First-principles data

cubic BN (F-43m) with Si on 3.12% of the N sites (2.7×10²¹ cm⁻³) (periodic array of neutral dopants, at the undoped r2SCAN lattice, site symmetry 3m, no spin-orbit coupling) was studied in HSE06 on r2SCAN geometries (remark: not checked against measurements; another form is close in energy, and other methods may prefer it), where its theoretical mean energy of the lowest minority-spin Si p level in the gap (above the valence band edge) equals 1.96 eV, its theoretical bottom of the lowest minority-spin Si p level in the gap (above the valence band edge) equals 1.78 eV, its theoretical top of the lowest minority-spin Si p level in the gap (above the valence band edge) equals 2.23 eV, its filling of the lowest minority-spin Si p level in the gap equals 100 % and its share on Si of the lowest minority-spin Si p level in the gap equals 27 %.